Simulation summary

The (111) surface of W$_{24}$Mo$_7$Sn (Fm$\bar{3}$m, no. 225) was studied in DFT-PBEsol, where its γ$_{surf}$ equals 3.3 J/m².

Within r2SCAN+rVV10, the (001) surface of LaPdBi$_2$ (P4/nmm, no. 129) is found to have a γ$_{surf}$ of 0.9 J/m².

Within RPBE, the (111) surface of L12 Cu$_3$Au is found to have a DFT-RPBE adsorption energy E$_{ads}$ of H of -0.09 eV, a ΔE_OH* (RPBE) of 0.39 eV and a relative adsorption energy E$_{ad}$(H) − E$_{ad}$(OH) at the RPBE level of -0.48 eV.

Interstitial Si in Nb3SiC (Cmcm) was studied in DFT-r2SCAN (remark: with one C atom pushed out of its site), where its E$_b$ of one added Si atom equals -4.53 eV and its ΔV on adding one Si atom equals 20.7 Å³.

ordered ZnTe$_{0.875}$Se$_{0.125}$ (P$\bar{4}$2m, no. 111) was studied in DFT-HSE06, where its computed band gap E$_g$ equals 2.2 eV.

Cd$_{11}$Zn$_4$NbTe$_{16}$ (Fmm2, no. 42) was studied in r2SCAN+rVV10, where its density ρ equals 5.75 g/cc, its formation energy with respect to competing phases equals 79 meV per atom and its cohesive energy equals 2.57 eV atom⁻¹.

Within DFT-PBEsol, the (11-20) surface of LiCu2Sn (P63/mmc) is found to have a γ$_{surf}$ of 1.0 J/m².

NaSi2N3 (Cmc21) was studied in r2SCAN+rVV10, where its modulus of rigidity (G) equals 125 GPa and its Young's modulus E equals 310 GPa.

Within DFT-r2SCAN, the (110) surface of FeAlTiO$_5$ (Cmc2$_1$, no. 36) is found to have an adsorption energy of the undissociated CH$_4$ molecule with the r²SCAN meta-GGA of -0.13 eV.

The (001) surface of NaMgAs (P4/nmm, no. 129) was studied in r2SCAN+rVV10, where its CBM depth below vacuum (semi-local functional) equals 1.35 eV and its semilocal ionization energy equals 3.09 eV.

The (001) surface of Cu3Be (P4/mmm) was studied in the study of adsorption in HSE06+D4 (starting from r2SCAN's structures) (remark: on one of two sides that nearly tie), where its E$_{ads}$(H) from HSE06+D4 equals -0.29 eV.

Within r2SCAN+rVV10, Tl$_6$SnBr$_8$ (R$\bar{3}$, no. 148) is found to have a density ρ of 6.31 g/cc, a formation energy with respect to competing phases of 35 meV per atom and a cohesive energy of 2.87 eV atom⁻¹.

Within derived from HSE06, and from the study of doping limits (r2SCAN+rVV10, against HSE06's band edges), YInSe$_3$ (Pnma, no. 62) is found to have a separation of the n-type and p-type Fermi-level pinning energies of 1.31 eV.

Within r2SCAN+rVV10, SrIn2O4 (Pnma) is found to have a modulus of rigidity (G) of 73 GPa and a Young's modulus E of 190 GPa.

Within r2SCAN+U+rVV10, CrCl$_2$F (Immm, no. 71) is found to have an average volume per atom of 19 Å^3/atom.

Within a hydrogen-like model (on r2SCAN's band mass), interstitial lithium in ε-Bi$_2$O$_3$ (Pccn, no. 56) (remark: a hydrogen-like estimate) is found to have an E$_C$ − E$_D$ of 0.01 eV and a depth of the deepest CTL from the closest band edge of 0.01 eV.